Computed values

HISS predicts that F4 Tl2 V1 (I4/mmm, #139) ((001) biaxial strain, ε∥ = +2.4%, ε⊥ = 0) has a largest local magnetic moment (spin contribution) of 2.446 μ_B, an energy difference ΔE with respect to the unstrained lattice of 7.601 meV/atom and a ⟨σ∥⟩ (tension positive) of 2.701 GPa.